H-covered Si(001)-2×1, strained by +3.0% in its plane, reaction Si3H8(g) + H* → SiH3* + Si2H6(g) (exchange with a surface group; the molecule's Si atom gives one of its own H atoms to the leaving group, and takes the surface's) at a surface Si atom, 2.51 nm² cell by transition-state theory on ωB97M-V//r2SCAN+rVV10 (remark: not checked against measurements) -> log10 of the rate constant of crossing the barrier in s⁻¹ (from the adsorbed state, 800 °C) 3.8, log10 of the rate constant of crossing the barrier in s⁻¹ (from the adsorbed state, 1000 °C) 5.2